GGA-PBEsol predicts that monoclinic ordered PbSe0.6Te0.4 (space group C2/m, No. 12) ((0001) in-plane biaxial strain of -2.4%, no out-of-plane cell relaxation) (remark: doubtful: the gap is so narrow that the bands may be crossed or inverted) has a calculated band gap Eg of 0.05 eV.

GGA-PBEsol gives a 2D sheet of GeSc2Te4 a calculated band gap Eg of 0.74 eV.

HSE06@PBE gives rhombohedral In2GaAlO6 (indium gallium aluminum oxide) (space group R3, No. 146) (+2.4% equibiaxial strain in (0001)) a calculated band gap Eg of 3.18 eV.

Experiment gives Si0.5Ge0.5 (alloy, amorphous) an optical gap of 1.45 eV (film, hydrogenated a-Si,Ge:H, about 50 at.% Ge, glow discharge, Tauc plot). SCAN gives wurtzite Si0.5Ge0.5 a calculated band gap Eg of 0.66 eV.